First-principles data

monoclinic Nb4Co7Cu (P2/m)
functional: RPBE
remark: doubtful: it includes the strain energy of another functional's geometry
enthalpy of formation: -0.09 eV/atom

hexagonal ordered Nb0.5Ta0.5Te2 (P-6m2)
functional: MS2
remark: doubtful: it includes the strain energy of another functional's geometry
enthalpy of formation: -0.41 eV/atom

rhombohedral BiAlO3 (R3m)
functional: DFT (PBE)
enthalpy of formation: -2.04 eV/atom

cubic Ca3AsBr3 (Pm-3m)
functional: DFT (PBEsol)
enthalpy of formation: -1.89 eV/atom

monoclinic Ru2PtNiAl4 (Pm)
functional: MACE-MPA-0 (machine-learned potential)
remark: doubtful: it relaxed to a cell whose proportions differ from the given one's by over 8%
enthalpy of formation: -0.49 eV/atom

La5Si3 (I4/mcm)
functional: DFT (PBEsol)
enthalpy of formation: -0.64 eV/atom

In3GaN4 (P3m1)
functional: PBE+D3
remark: doubtful: it includes the strain energy of another functional's geometry
enthalpy of formation: -0.04 eV/atom

rhombohedral CdCl2 (R-3m)
functional: r²SCAN+D3(BJ)
enthalpy of formation: -1.42 eV/atom
measured: formation enthalpy -391.5 kJ/mol, or -1.353 eV/atom (298 K)

monoclinic SbGa7PAs7 (Cm)
functional: DFT (PBE)
enthalpy of formation: -0.22 eV/atom

As4OSe4Te (Cm)
functional: MACE-MPA-0+D3(BJ) (machine-learned potential)
enthalpy of formation: -0.21 eV/atom

Ru2Co (C2/c)
functional: DFT (LDA)
enthalpy of formation: 0.06 eV/atom

tetragonal ZnSnO2 (P4/nmm)
functional: DFT (LDA)
remark: doubtful: it includes the strain energy of another functional's geometry
enthalpy of formation: -1.28 eV/atom